Calculated properties

According to MACE-MPA-0+D3(BJ) (machine-learned potential), stannite silver zinc tin sulfide has a V/N of 22.6 Å^3/atom. According to PET-OMAD-S (machine-learned potential), a (010) slab of strontium arsenide (Sr3As2) (Immm, orthorhombic) (8.9 Å film) has a specific surface energy of 0.38 J m-2.